{"formula": "clean Ru(0001)", "case": "reaction NiCp2 → C10H9Ni* + H* (by C-H scission; NiCp2 = bis(cyclopentadienyl)nickel) at a full inhibitor layer of aniline (bound by aniline → C6H6N* + ½ H2; 1.9 per nm²), 1.57 nm² of surface per supercell", "xc": "r²SCAN+rVV10", "r‡(C–H) for the reacting atoms [Å]": 1.45, "r‡(H–Ru) for the reacting atoms [Å]": 1.66, "r‡(C–Ru) for the reacting atoms [Å]": 2.08}
{"formula": "clean W(110)", "case": "reaction Ru(EtCp)2 → C14H17Ru* + H* (by C-H scission; Ru(EtCp)2 = bis(ethylcyclopentadienyl)ruthenium) at a full inhibitor layer of aniline (bound by aniline → C6H6N* + ½ H2; 2.7 per nm²), less one molecule per cell,, 1.48 nm² of surface per supercell", "xc": "r²SCAN+rVV10", "remark": "a spectator ligand has slipped on or left its metal; an unconfirmed saddle", "r‡(C–H) for the reacting atoms [Å]": 1.66, "r‡(H–W) for the reacting atoms [Å]": 1.79, "r‡(C–W) for the reacting atoms [Å]": 2.17}